Simulation summary

compound; system; functional; remark; segregation energy, E_seg, with respect to the most stable bulk site in Cu (negative for attraction) [eV]
Co diffusion along the Σ11 (113)[1-10] symmetric tilt grain boundary in fcc Cu; -; DFT-PBEsol; the same calculation in r2SCAN missed its lab check; 0.02
interface diffusion of Ti along the Cu(111)‖3C-SiC(111) coincidence interface (Si-terminated 3C-SiC); domain-matched at 13:9 surface unit cells, 13.9° twist, SiC carrying strains of -1.4% and -1.4%; DFT-r2SCAN; "this method missed its lab check; an idealized interface"; -0.95
Co diffusion along the coincidence interface of Cu(111) with two sheets of 2H-MoS2; matched at 19:12 surface cells, rotated by 6.6°, MoS2 strained by -0.2% and -0.2%; r2SCAN+rVV10; "the same calculation in r2SCAN missed its lab check; an idealized interface"; -0.03
Co diffusion along the coincidence interface of Cu(111) with Al-terminated wurtzite AlN(0001); domain-matched at 13:9 surface unit cells, 13.9° twist, AlN carrying strains of -2.2% and -2.2%; RPBE; "the same calculation in r2SCAN missed its lab check; an idealized interface"; -0.07
Cl diffusion along the coincidence interface of Cu(111) with two sheets of graphene; surface cell ratio 12:13, relative rotation 16.1°, residual graphene strain -1.5% / -1.5%; r2SCAN+rVV10; "the same calculation in r2SCAN missed its lab check; an idealized interface"; -2.37
Ga diffusion along the coincidence interface of Cu(111) with N-terminated WC-type TaN(0001); matched at 4:3 surface cells, rotated by 30°, TaN strained by -0.6% and -0.6%; DFT-r2SCAN; "this method missed its lab check; an idealized interface"; -0.04
niobium diffusion along the CSL heterointerface of Cu(111) and β-phase Si₃N₄(0001); domain-matched at 9:1 surface unit cells, 0° twist, Si₃N₄ carrying strains of -0.3% and -0.3%; DFT-r2SCAN; "this method missed its lab check; an idealized interface"; -0.74
Zn diffusion along the coincidence interface of Cu(111) with bcc Ta(110); commensurate 14:10 supercell, rotated 10.2°, with Ta strained 3.1%/-2.7%; DFT-r2SCAN; "this method missed its lab check; an idealized interface"; -0.06